## wurtzite AlN, Sb-on-N substitution (SbN), charge +3, spin 3/2, about C3v symmetry, nucleus: Al with 4 N at 1.84 to 1.96 Å and 1 Al at 2.55 Å, 4.62 Å from the atom with the most spin, mean of 3 alike
DD-PBE0 on HSE06 geometries results
remark: the ground state is unsure; the isotropic part lacks core polarization
isotropic ²⁷Al hyperfine coupling a: 3.61 MHz
axial ²⁷Al hyperfine coupling b (A∥ = a + 2b): 0.98 MHz